[r2SCAN with HSE06's shift] a-(ZrO2)0.35(HfO2)0.316(Ta2O5)0.13(TiO2)0.203 (remark: a learned potential made the glass): calculated Tauc gap = 4.48 eV, refractive index at 633 nm = 2.155